Computed values

With HSE06, we obtain for Ca2Co3Ag (R-3m) a net magnetic moment μ of 0.8 μ_B/atom.
With MACE-MPA-0 (machine-learned potential), we obtain for IrNi7 (Fm-3m) a polycrystalline longitudinal sound velocity of 5.833 km s⁻¹, a v_t (polycrystal) of 3.093 km s⁻¹ and a Debye temperature from elastic constants of 456.4 K.
Calculations on ZnTiF6 (Fm-3m) (at 12 GPa) with AM05 yield a volume of 13 Å³ per atom.
With PET-OMat-S (machine-learned potential), we obtain for In4HgTe3 (Pmmm) a ΔE vs. P2/c order of 12.03 meV per atom.
With HSE06, we obtain for lutetium polonide (P6_3/mmc) a formation energy of -0.9 eV atom⁻¹.
Calculations on InBP2 (P3m1) (-1.5% biaxial strain in the (0001) plane) with PET-OMat-S (machine-learned potential) yield a strain energy of 3.065 meV per atom and an avg. in-plane stress (+ = tension) of -1.597 GPa.
Calculations on SrLi2Se2 (I4_1/amd) with GW (G₀W₀@r²SCAN) yield a calculated band-gap energy of 4.1 eV.
Calculations on La4RhAg3 (Pmm2) with mBEEF yield a DOS within ~0.2 eV of E_F of 0.787 states/eV per atom.
With PBEsol, we obtain for LiFeBr2I2 (C2) (+1.5% biaxial strain in the (001) plane, other dimensions held) a net magnetic moment μ of 0.0 μ_B/atom.
With GFN1-xTB (tight binding), we obtain for zirconium trisulfide (Cmcm) (at 4.5 GPa) (remark: doubtful: it relaxed to a cell whose proportions differ from the given one's by over 8%) an electron band mass of 0.33 m₀.
With HSE06, we obtain for Cs3Ag3P2 (R-3m) (remark: doubtful: it includes the strain energy of another functional's geometry) a formation energy of -0.4 eV atom⁻¹.
Calculations on Pt3Al (Pm-3m) (-2% biaxial strain in the (111) plane) with PBEsol yield a volume of 14 Å³ per atom.